SiI3N(C(CH3)(NCH(CH3)2))(CH(CH3)2)* → SiI2N(C(CH3)(NCH(CH3)2))(CH(CH3)2)* + I* on the Co/Si-terminated CoSi2(110) surface; rev-vdW-DF2 (remark: this method missed its lab check; further bonds break past the saddle); transition-state energy referenced to the vapor-phase reactant -0.55 eV
V_O–H complex near the a-SiO2/1L-MoS2 interface, 1.8 Å into the amorphous SiO2 from interface 1; HISS (remark: one site in one model; includes a wider rearrangement of the stack; not checked against measurements); binding energy of H relative to a free H atom (positive if bound), charge state +1 before and after binding 4.26 eV; binding energy of H relative to a free H atom (positive if bound), charge state 0 before and after binding 1.95 eV; E_bind (free H atom reference, >0 = bound), EF = E_VBM of single-layer MoS2 3.08 eV; Eb relative to an isolated H atom (positive if bound), EF at the conduction-band minimum of monolayer MoS2 1.95 eV
Si0.5Ge0.5(100), with OH on each dimer's Si and H on its Ge, on alternate sides of the row, O atom (bonded to Ru; one of 2 alike) of intact adsorbed RuO4, coverage 0.82 per nm²; r²SCAN ΔSCF on r²SCAN+rVV10 geometries (remark: its lab check passed, but had no case like this; one random arrangement of the alloy; at best metastable, as a reacted form is lower; a bond of the surface opens; less sure, as electrons probably drifted into a level that the hole pulls down); EB(O 1s) (adsorbate-free surface E_vac = 0, calibrated to one experimental line) 534.94 eV
HCHO(ads) → CH2(ads) + O(ads) on acetylacetonate-covered Ir(111) (3.1 ligands/nm²), 1.61 nm² cell, acac: acetylacetonate; rev-vdW-DF2 (remark: this method missed its lab check on clean surfaces' barriers; the layer has a lower arrangement that the search missed; the barrier may be too high, as the path starts above the reactants' lowest state; the search may have missed a lower arrangement of the layer); transition-state energy referenced to the vapor-phase reactant 0.66 eV
YAG (Y3Al5O12) [Ia-3d], vanadium (V, which isn't a vacancy) on Al's site, on the 16a site with 6 O neighbours at a mean 1.92 Å; DFT-HSE06 (remark: this method missed its lab check on levels); E_ZPL (electron capture, initial charge +1) 3.52 eV; lattice reorganization energy λ (e⁻ capture, initial q = +1) 1.13 eV; mean phonon energy Eph for capture of an electron by the +1 charge state 88 meV; Huang–Rhys factor (lower bound) for electron capture in the +1 charge state 12.9; classical energy barrier to non-radiative electron capture by the defect in charge state +1 1.27 eV; emission peak energy for radiative electron capture in charge state +1 2.39 eV
monoclinic HfO2(010) between TiN(001) electrodes, O atom (bonded to 2 Hf at 2.01 to 2.04 Å and 1 Ti at 2.14 Å; 3.0 Å from the defect's centre; 2.1 Å into the monoclinic HfO2(010) from the electrode's outer plane) at Al on Hf's site (3.3 Å into the monoclinic HfO2(010) from the electrode's outer plane) in a stack; LAK ΔSCF on r²SCAN geometries (remark: atoms' shifts narrowly missed their lab check; one small model of the interface; the stack has a lower, rebuilt form; the oxide's binding energies are probably too high); O 1s BE (vs. EF, calibrated to one measured line) 530.86 eV
Si, Au–Fe complex (Au_Si–Fe_i), charge 0, spin 3/2, about Cs symmetry, nucleus: Si with 4 Si at 2.34 to 2.35 Å, 4.74 Å from the atom with the most spin, mean of 2 alike; PBEsol on HSE06 geometries (remark: another electronic state than HSE06's; not a gapped ground state in this method; the isotropic part lacks core polarization); ²⁹Si isotropic hyperfine coupling constant -6.22 MHz; ²⁹Si dipolar hyperfine coupling T (A∥ = a_iso + 2T) -1.33 MHz
the first transition state in the aqueous cleavage of the Ge-Ge bond of Ge(GeH3)(OH)2-GeH3 (a cluster model of germanium) by F⁻, 6 further explicit waters, etchant at 1 mol/L, associative path; at this point: Ge-F forms; B3LYP-D4/C-PCM; germanium–germanium separation along the bond to the leaving group 2.444 Å; modulus of the imaginary frequency ωi 62 1/cm; interatomic distance r(Ge-F) for the developing bond 2.517 Å; entering group–reaction centre–leaving group angle 86 degrees
atomic P adsorbate on the TiSi (210) facet terminated by both Si and Ti, axes b < c < a, 1.0 P atoms/nm², most stable site; rev-vdW-DF2; maximal displacement magnitude among host atoms 0.11 Å; lattice distortion energy of the host 0.09 eV
excess Ge atom in non-crystalline W64B20N16, relaxed from the largest voids, mean over sites; PBEsol on r²SCAN geometries (remark: not checked against measurements; a learned potential made the glass; the glass settled further at some sites); solution energy relative to bulk Ge 0.61 eV
amorphous In-Zn oxide (In:Zn = 1:5), 12 O atoms (those within 4 Å of the defect) at interstitial H (charge -1; as H on metal; nearest metals Zn at 1.7 Å, Zn at 1.7 Å, Zn at 1.9 Å, Zn at 3.1 Å and Zn at 3.2 Å); DFT-r2SCAN (remark: not checked against measurements; a learned potential made the glass; usually not the lowest form at this charge; without the cell's charged background, about 0.2 eV higher per unit of positive charge); mean initial-state chemical shift in O 1s binding energy with respect to the same sites in the defect-free host 0.18 eV
amorphous In-Zn oxide (In:Zn = 5:1), O atom (neighbours In at 2.12 Å (which has 5 O), In at 2.19 Å (4 O), In at 2.33 Å (5 O), Zn at 2.37 Å (4 O); 2.43 Å from the defect) at an O vacancy (charge +2; the missing O was bonded to 3 In; nearest metals In at 2.3 Å, In at 2.5 Å, In at 2.8 Å, In at 3.2 Å and In at 3.2 Å); r²SCAN ΔSCF (remark: not checked against measurements; a learned potential made the glass; without the cell's charged background, about 0.2 eV higher per unit of positive charge); O 1s core-level shift (CLS) from the mean O binding energy in the pristine film 1.04 eV
4H-CSi, Cd substitutional on Si (Cd_Si), 4H polytype, charge 0, spin 1, on the hexagonal site of Si, about Cs symmetry, nucleus: Si with 4 C at 1.83 to 1.90 Å, 1.83 Å from the atom with the most spin, mean of 2 alike; DFT-HSE06 (remark: the isotropic part lacks core polarization); ²⁹Si isotropic hyperfine coupling constant 11.2 MHz; ²⁹Si dipolar hyperfine coupling T (A∥ = a_iso + 2T) 0.14 MHz
monoclinic ZrO2 [P21/c], Pb on Zr's site, charge +1, spin 1/2, about C1 symmetry, nucleus: Pb with 7 O at 2.09 to 2.49 Å, part of the defect, 2.49 Å from the atom with the most spin; r²SCAN on HSE06 geometries; local spin population from Voronoi analysis 0.000 electrons
one H2O molecule on free-standing monolayer h-BN with a triangular 16-atom hole (ten B and six N) whose 12 rim atoms are replaced by O, the relaxed defect's two sides differ, and one is called the upper, at the transition state for passing through; r²SCAN+rVV10 (remark: within the noise); adsorbate harmonic frequency with the sheet frozen (8th highest mode) 71 1/cm; magnitude of the imaginary frequency along the path for a fixed sheet 42 1/cm
α-Al2O3 [R-3c, rhombohedral], Ta at an interstitial site (Ta_i), net spin 2 μB at charge +1 and 1 μB at charge 0; DD-r²SCAN (remark: such barriers missed their lab check, and real ones can be far lower); ΔEb for e⁻ capture (Marcus), initial charge state +1 0.01 eV
2H-WS2 [P63/mmc], vacancy of W next to interstitial H, 2H polytype, at the measured lattice, charge -2, Cs symmetry, local vibrational mode: the highest of 3, mainly a stretch of S-H; DFT-r2SCAN; fractional contribution of the defect's hydrogen atom to the kinetic energy of the mode 0.97; mode kinetic energy fraction on S at 1.35 Å from the defect's H 0.03; polar angle θ of the displacement relative to c (defect H) 42 degrees
amorphous In-Ga-Zn oxide (In:Ga:Zn = 1:4:1), defect-free; LAK ΔSCF on r²SCAN geometries (remark: such values missed their lab check; a learned potential made the glass); ΔΔE_B(O 1s − In 3d), atom-averaged, relative to crystalline In2O3, highest of 8 quenched samples 0.36 eV; 1σ scatter of the shift in mean BE(O 1s) − mean BE(In 3d) over 8 quenched structures 0.07 eV; average over 8 quenched samples of the change in the mean O 1s less Zn 2p binding-energy difference relative to crystalline ZnO -0.16 eV; change in the average core-level binding-energy difference O 1s minus Zn 2p from crystalline ZnO, minimum among 8 quenched samples -0.35 eV; ΔΔE_B(O 1s − Zn 2p), atom-averaged, relative to crystalline ZnO, highest of 8 quenched samples 0.00 eV; 1σ scatter of the shift in mean BE(O 1s) − mean BE(Zn 2p) over 8 quenched structures 0.11 eV
HfCp(NMe2)3 adsorbed on bare θ-TaN(0001), ending in Ta, coverage 1.12 per nm², intact; vdW-DF2 (remark: partly dissociated, with a bond stretched by over 18%; the surface is metastable, as it has a lower form); shortest bond from adsorbate Hf to surface Ta 3.11 Å
Si on Hf's site near the interface of amorphous HfO2 on amorphous In3GaZn2O8, 2.5 Å into the amorphous HfO2 from interface 1, at a site bonded to 8 O; HISS (remark: one site in one model; shallow levels aren't counted); most stable defect charge state with the Fermi energy at the amorphous In3GaZn2O8 valence-band edge 4 e; stable defect charge for the Fermi level at the bottom of the conduction band of amorphous In3GaZn2O8 0.00 e
bare C54-TiSi2(001), surface Ti atom (bonded to 8 Si, and to Cl and Al of the adsorbate; 0.1 Å above the adsorbate-free surface's top heavy atom) beside reacted AlMeCl2 (inserted into a surface bond), coverage 0.64 per nm²; RPBE ΔSCF on r²SCAN+rVV10 geometries (remark: its lab check passed, but had no case like this; the thin slab distorts; the surface is metastable, as it has a lower form; its calibration, in a metal, may not carry over; other products may be lower); Ti 2p3/2 binding energy (referenced to the Fermi level, calibrated to one measured line) 454.13 eV
Ga2O3 in the amorphous phase, Ga atom (bonded to 6 O; to 5 O without the defect; 2.70 Å from the defect) at interstitial H (charge -1; as a hydroxyl; nearest metals Ga at 2.4 Å, Ga at 2.5 Å, Ga at 2.7 Å, Ga at 3.3 Å and Ga at 3.3 Å); LAK on r²SCAN geometries (remark: such values missed their lab check; a learned potential made the glass; metals trap two of the electrons; includes a lasting rearrangement of the glass); ⁷¹Ga quadrupole coupling C_Q (eQV_zz/h) -6.0 MHz
tetragonal O3SrTi [I4/mcm, tetragonal], Ir substitutional on Ti (Ir_Ti), charge +2, spin 3/2, about C1 symmetry, nucleus: O with 2 Ti at 1.91 to 2.01 Å and 2 Sr at 2.70 to 2.72 Å, 4.31 Å from the atom with the most spin, mean of 6 alike; DD-PBE0 on HSE06 geometries (remark: some of the distortion may be the host's own); ¹⁷O A_iso -0.32 MHz; axial component of the ¹⁷O hyperfine tensor, (A∥ − A_iso)/2 -0.55 MHz; ¹⁷O quadrupole coupling constant -0.89 MHz; local spin population from Voronoi analysis 0.008 electrons
gas-phase formation of Pt(CH3O)2F4 and HF from Pt(CH3O)F5 and CH3OH by protonolysis; transition-state theory with Eckart tunneling on ωB97M-V//ωB97X-D3(BJ) (remark: this method missed its lab check on rates; a species has a lower, rearranged form; one step's saddle wasn't found in DFT; overstated, as the saddle lies below the reactants; strong spin-orbit coupling is left out); log10 of the per-collision reaction probability at 100 °C in the high-pressure limit -2.9; log10 of the per-collision reaction probability at 200 °C in the high-pressure limit -3.3; log10 of the per-collision reaction probability at 300 °C in the high-pressure limit -3.5; log10 of the per-collision reaction probability at 400 °C in the high-pressure limit -3.6